Simulation summary

According to DFT (r2SCAN), B substituting for Si at the coincidence interface of B20 CoSi(001) with Ta-terminated WC-type TaN(0001) (solute in place of Si, 1.0 Å away from the interface plane, areal density one solute per 1.54 nm², 8:21 cell matching, rotation angle 0°, TaN in-plane strains of -0.5% and -1.5%) (remark: not checked against measurements; an idealized interface, with no sites tried inside the TaN; the host has moments that may be an artifact; the interface was relaxed in a higher electronic state) has an impurity segregation energy with respect to a substitutional lattice site in bulk CoSi (negative if bound) of -0.70 eV. At the DFT (r2SCAN) level, S substituting for Co at the coincidence interface of B20 CoSi(001) with Ru(0001) (substituting on the most open Co site, one solute atom per 0.96 nm², matched at 5:15 surface cells, rotated by 11.6°, Ru strained by 2.5% and -1.4%) (remark: not checked against measurements; an idealized interface, with no sites tried inside the Ru; the host has moments that may be an artifact; the interface was relaxed in a higher electronic state; the solute relaxes over 1 Å off that site) shows an impurity segregation energy with respect to a substitutional lattice site in bulk CoSi (negative if bound) of -3.41 eV.